First-principles data

gas-phase reaction [ZnMeBr]2 → 2 ZnMeBr by ωB97M-V//PBE0-D3(BJ) (remark: not checked against measurements) => Gibbs free energy of reaction at 500 K and 1 bar -5 kJ mol⁻¹, Gibbs free energy of reaction at 700 K and 1 bar -33 kJ mol⁻¹
gas-phase reaction Hf(OMe)4(NH3) → Hf(OMe)4 + NH3 by ωB97M-V//PBE0-D3(BJ) (remark: not checked against measurements) => Gibbs free energy of reaction at 500 K and 1 bar -5 kJ mol⁻¹, Gibbs free energy of reaction at 700 K and 1 bar -30 kJ mol⁻¹
the gas-phase reaction AlMeCl2(NCMe) → AlMeCl2 + MeCN, NCMe: acetonitrile by ωB97M-V//PBE0-D3(BJ) (remark: this method missed its lab check) => Gibbs free energy of reaction at 500 K and 1 bar 23 kJ mol⁻¹, Gibbs free energy of reaction at 700 K and 1 bar -7 kJ mol⁻¹